Simulation summary

| Crystal | Space group | System | Method | Calculated band gap [eV] |
|---|---|---|---|---|
| Al5Ni4Nb(101) surface | P4/mmm | d_slab = 8.4 Å | HISS+SOC | 0.00 |
| VRbBr3(10-10) surface | P63/mmc | d_slab = 12.7 Å | r2SCAN meta-GGA | 1.64 |